Mn substituting for Si in Si2N2O (Cmc21) (1 in 16) was studied in BLYP, where its net spin moment of the cell equals 3 μB and its largest spin moment on one atom equals 2.555 μB.

Within GGA-PBEsol, Cd at the Al position in orthorhombic gadolinium orthoaluminate (25% Cd) (remark: doubtful: the run may have ended in a false, metastable or unconverged electronic or spin state) is found to have a net spin moment of the cell of 29 μB.

Within r²SCAN+D3(BJ)-ATM, Ta at the Lu position in Lu2Si2O7 (lutetium disilicate) (C2/m, no. 12) (25% Ta) is found to have a net spin moment of the cell of 2 μB and a largest spin moment on one atom of 1.032 μB.

Within LDA, W at the Pb position in galena (lead monosulfide) (1 in 16) (remark: doubtful: the moment doesn't fit the electron count, so bands are partly filled on this k-mesh) is found to have a net spin moment of the cell of 2.486 μB and a largest spin moment on one atom of 1.585 μB.

I at the Se position in MnY2Se4 (I4_1/amd, no. 141) (1 in 16) was studied in r²SCAN+rVV10 (remark: doubtful: the moment doesn't fit the electron count, so bands are partly filled on this k-mesh), where its net spin moment of the cell equals 19.79 μB and its largest spin moment on one atom equals 4.470 μB.

Al at the Pb position (site 1 of 2) in SnPb2MgTe4 (P2/m, no. 10) (1 in 8) was studied in LDA (remark: doubtful), where its net spin moment of the cell equals 0.000 μB and its largest spin moment on one atom equals 0.000 μB.

Within PBEsol+SOC, a neutral missing Te atom in Mg2TeO5 (C2/c, no. 15) (48-atom cell) is found to have a net spin moment of the cell of 5.999 μB, a largest spin moment on one atom of 0.977 μB and a largest orbital moment on one atom, in size of 0.009 μB.

Within r²SCAN+D3(BJ), In at the Sn position in Sn2HfBa3O9 (P-3m1, no. 164) (1 in 6) (remark: doubtful) is found to have a net spin moment of the cell of 1 μB.

Within TASK, a neutral Zn antisite on the Sc site (4-fold site) in ZnSc2O4 (R3m, no. 160) (28-atom cell) is found to have a net spin moment of the cell of 0.998 μB and a largest spin moment on one atom of 0.117 μB.

Hf at the Y position (site 2 of 2) in ZnY2O4 (C2/m, no. 12) (1 in 8) was studied in r²SCAN+D3(BJ)-ATM, where its net spin moment of the cell equals 1 μB and its largest spin moment on one atom equals 0.055 μB.

Cu at the Si position in X1-lutetium monosilicate (1 in 4) was studied in GGA-PBEsol, where its net spin moment of the cell equals 3 μB and its largest spin moment on one atom equals 0.960 μB.

A neutral In vacancy (site 2 of 2) in CaIn2PbBr6 (R3) (30-atom cell) was studied in mTASK, where its net spin moment of the cell equals 1 μB and its largest spin moment on one atom equals 0.425 μB.

Within r²SCAN, Mo at the Sr position (12-fold site) in n = 2 Ruddlesden–Popper Ti2Sr3O7 (8.33% Mo) is found to have a net spin moment of the cell of 4 μB.

Within optB88-vdW, Ru at the Ta position in beta-trilithium tantalate (1 in 4) is found to have a net spin moment of the cell of 3.001 μB and a largest spin moment on one atom of 1.891 μB.

A neutral Cs vacancy in Cs2TeO2F4 (C2/m) (36-atom cell) was studied in r²SCAN, where its net spin moment of the cell equals 1 μB and its largest spin moment on one atom equals 0.207 μB.

A neutral In vacancy (site 2 of 2) in In3AlN4 (Amm2) (32-atom cell) was studied in GGA-PBEsol, where its net spin moment of the cell equals 3 μB and its largest spin moment on one atom equals 0.541 μB.